HSE06 + spin-orbit coupling run on InN [F-43m, cubic] finished: undoped Seebeck coefficient at room temperature in the density-of-states scattering model = -698 μV/K, undoped Seebeck coefficient at 600 K in the density-of-states scattering model = -302 μV/K, undoped Seebeck coefficient at 900 K in the density-of-states scattering model = -181 μV/K
HSE06 + spin-orbit coupling run on chalcopyrite ZnSnAs2 [I-42d, tetragonal] finished: undoped Seebeck coefficient at 600 K in the density-of-states scattering model = -572 μV/K, undoped Seebeck coefficient at 900 K in the density-of-states scattering model = -371 μV/K
r2SCAN + spin-orbit coupling run on Ga2TeSe2 [I41md, tetragonal] finished: undoped Seebeck coefficient at 900 K in the density-of-states scattering model = -444 μV/K
r2SCAN + spin-orbit coupling run on BaP3 [C2/m] (remark: The undoped crystal's own electrons and holes change the coefficient by 10 μV/K or more up to 10¹⁸ per cm³ at 600 K and up to 10¹⁹ at 900 K, and the second set's often at heavier doping and lower temperature too. Those values, of which some even have their sign reversed, hang on the gap, and on giving electrons and holes the same relaxation time. r2SCAN usually makes a gap too narrow. HSE06 gives these bands a gap of 1.16 eV) finished: undoped Seebeck coefficient at 600 K in the density-of-states scattering model = -656 μV/K, undoped Seebeck coefficient at 900 K in the density-of-states scattering model = -466 μV/K
r2SCAN + spin-orbit coupling run on Cu2ZnGeTe2S2 [C2, monoclinic] (remark: The undoped crystal's own electrons and holes change the coefficient by 10 μV/K or more up to 10¹⁹ per cm³ at 600 K and up to 10²⁰ at 900 K, and the second set's often at heavier doping and lower temperature too. Those values, of which some even have their sign reversed, hang on the gap, and on giving electrons and holes the same relaxation time. r2SCAN usually makes a gap too narrow. HSE06 gives these bands a gap of 0.93 eV) finished: undoped Seebeck coefficient at room temperature in the density-of-states scattering model = -534 μV/K, undoped Seebeck coefficient at 600 K in the density-of-states scattering model = -275 μV/K, undoped Seebeck coefficient at 900 K in the density-of-states scattering model = -197 μV/K
HSE06 + spin-orbit coupling run on ZnIn2Te4 [P-42m, tetragonal] finished: undoped Seebeck coefficient at 600 K in the density-of-states scattering model = -538 μV/K, undoped Seebeck coefficient at 900 K in the density-of-states scattering model = -474 μV/K
HSE06 + spin-orbit coupling run on Ag2HgSiSeS3 [Cm, monoclinic] finished: undoped Seebeck coefficient at 900 K in the density-of-states scattering model = -736 μV/K
r2SCAN + spin-orbit coupling run on HgSnS [P3m1] (remark: The undoped crystal's own electrons and holes change the coefficient by 10 μV/K or more up to 10¹⁹ per cm³ at 600 K and up to 10¹⁹ at 900 K, and the second set's often at heavier doping and lower temperature too. Those values, of which some even have their sign reversed, hang on the gap, and on giving electrons and holes the same relaxation time. r2SCAN usually makes a gap too narrow. HSE06 gives these bands a gap of 0.62 eV) finished: undoped Seebeck coefficient at room temperature in the density-of-states scattering model = -417 μV/K, undoped Seebeck coefficient at 600 K in the density-of-states scattering model = -196 μV/K, undoped Seebeck coefficient at 900 K in the density-of-states scattering model = -118 μV/K
r2SCAN + spin-orbit coupling run on ordered Mg2.5Zn0.5N2 [Pmmn, orthorhombic] finished: undoped Seebeck coefficient at 900 K in the density-of-states scattering model = -754 μV/K
r2SCAN + spin-orbit coupling run on AgCuGa2O4 [P-6m2] (remark: The undoped crystal's own electrons and holes change the coefficient by 10 μV/K or more up to 10¹⁹ per cm³ at 600 K and up to 10²⁰ at 900 K, and the second set's often at heavier doping and lower temperature too. Those values, of which some even have their sign reversed, hang on the gap, and on giving electrons and holes the same relaxation time. r2SCAN usually makes a gap too narrow. HSE06 gives these bands a gap of 1.64 eV) finished: undoped Seebeck coefficient at 600 K in the density-of-states scattering model = -469 μV/K, undoped Seebeck coefficient at 900 K in the density-of-states scattering model = -310 μV/K
HSE06 + spin-orbit coupling run on AgVTeO6 [P-31c, trigonal] finished: undoped Seebeck coefficient at 600 K in the density-of-states scattering model = -711 μV/K, undoped Seebeck coefficient at 900 K in the density-of-states scattering model = -516 μV/K
HSE06 + spin-orbit coupling run on AuCl [I41/amd, tetragonal] finished: undoped Seebeck coefficient at 900 K in the density-of-states scattering model = -987 μV/K
r2SCAN + spin-orbit coupling run on AlB2-type MgB2 [P6/mmm] (remark: The undoped crystal's own electrons and holes change the coefficient by 10 μV/K or more up to 10²¹ per cm³ at 300 K, up to 10²¹ at 600 K and up to 10²¹ at 900 K, and the second set's often at heavier doping and lower temperature too. Those values hang on the overlap, and on giving electrons and holes the same relaxation time. r2SCAN can close a real gap. HSE06 gives these bands no gap) finished: undoped Seebeck coefficient at room temperature in the density-of-states scattering model = 1 μV/K, undoped Seebeck coefficient at 600 K in the density-of-states scattering model = 1 μV/K, undoped Seebeck coefficient at 900 K in the density-of-states scattering model = 1 μV/K
r2SCAN + spin-orbit coupling run on Th3P4-type Zr3N4 (remark: The undoped crystal's own electrons and holes change the coefficient by 10 μV/K or more up to 10¹⁸ per cm³ at 900 K, and the second set's often at heavier doping and lower temperature too. Those values hang on the gap, and on giving electrons and holes the same relaxation time. r2SCAN usually makes a gap too narrow. HSE06 gives these bands a gap of 1.53 eV) finished: undoped Seebeck coefficient at 600 K in the density-of-states scattering model = -661 μV/K, undoped Seebeck coefficient at 900 K in the density-of-states scattering model = -467 μV/K
HSE06 + spin-orbit coupling run on Mg3Zr2TiN6 [C2/m] finished: undoped Seebeck coefficient at 900 K in the density-of-states scattering model = -671 μV/K
HSE06 + spin-orbit coupling run on RhSbP [P21/c] finished: undoped Seebeck coefficient at 600 K in the density-of-states scattering model = 440 μV/K, undoped Seebeck coefficient at 900 K in the density-of-states scattering model = 304 μV/K
r2SCAN + spin-orbit coupling run on TaRuAs [F-43m, cubic] (remark: The undoped crystal's own electrons and holes change the coefficient by 10 μV/K or more up to 10¹⁹ per cm³ at 900 K, and the second set's often at heavier doping and lower temperature too. Those values hang on the gap, and on giving electrons and holes the same relaxation time. r2SCAN usually makes a gap too narrow. HSE06 gives these bands a gap of 1.32 eV) finished: undoped Seebeck coefficient at 600 K in the density-of-states scattering model = -629 μV/K, undoped Seebeck coefficient at 900 K in the density-of-states scattering model = -428 μV/K
HSE06 + spin-orbit coupling run on W3Se2S4 [P3m1, trigonal] finished: undoped Seebeck coefficient at 600 K in the density-of-states scattering model = 233 μV/K, undoped Seebeck coefficient at 900 K in the density-of-states scattering model = 168 μV/K
HSE06 + spin-orbit coupling run on LuPdAs [P-62m] finished: undoped Seebeck coefficient at room temperature in the density-of-states scattering model = 1 μV/K, undoped Seebeck coefficient at 600 K in the density-of-states scattering model = 3 μV/K, undoped Seebeck coefficient at 900 K in the density-of-states scattering model = 19 μV/K
r2SCAN + spin-orbit coupling run on Ag2GaBO4 [I-4, tetragonal] (remark: The undoped crystal's own electrons and holes change the coefficient by 10 μV/K or more up to 10¹⁸ per cm³ at 600 K and up to 10¹⁹ at 900 K, and the second set's often at heavier doping and lower temperature too. Those values, of which some even have their sign reversed, hang on the gap, and on giving electrons and holes the same relaxation time. r2SCAN usually makes a gap too narrow. HSE06 gives these bands a gap of 2.03 eV) finished: undoped Seebeck coefficient at 600 K in the density-of-states scattering model = -658 μV/K, undoped Seebeck coefficient at 900 K in the density-of-states scattering model = -418 μV/K
r2SCAN + spin-orbit coupling run on LiLaGe2 [Pnma, orthorhombic] (remark: The undoped crystal's own electrons and holes change the coefficient by 10 μV/K or more up to 10²¹ per cm³ at 300 K, up to 10²¹ at 600 K and up to 10²¹ at 900 K, and the second set's often at heavier doping and lower temperature too. Those values, of which some even have their sign reversed, hang on the overlap, and on giving electrons and holes the same relaxation time. r2SCAN can close a real gap. HSE06 gives these bands no gap) finished: undoped Seebeck coefficient at room temperature in the density-of-states scattering model = 1 μV/K, undoped Seebeck coefficient at 600 K in the density-of-states scattering model = -9 μV/K, undoped Seebeck coefficient at 900 K in the density-of-states scattering model = -11 μV/K
r2SCAN + spin-orbit coupling run on La5AgSe8 [I-4, tetragonal] finished: undoped Seebeck coefficient at 900 K in the density-of-states scattering model = -723 μV/K
r2SCAN + spin-orbit coupling run on Ag5ScF8 [C2, monoclinic] (remark: The undoped crystal's own electrons and holes change the coefficient by 10 μV/K or more up to 10¹⁹ per cm³ at 900 K, and the second set's often at heavier doping and lower temperature too. Those values, of which some even have their sign reversed, hang on the gap, and on giving electrons and holes the same relaxation time. r2SCAN usually makes a gap too narrow. HSE06 gives these bands a gap of 2.71 eV; The holes are so heavy that they may hop rather than move in bands, which the calculation assumes) finished: undoped Seebeck coefficient at 900 K in the density-of-states scattering model = -676 μV/K
r2SCAN + spin-orbit coupling run on IrAsSe [Pca21, orthorhombic] finished: undoped Seebeck coefficient at 900 K in the density-of-states scattering model = -696 μV/K